Simulation summary

C1 O2 (space group Pnma), at 2 gigapascals by DD-RSH-CAM -> calculated band gap 12.1 eV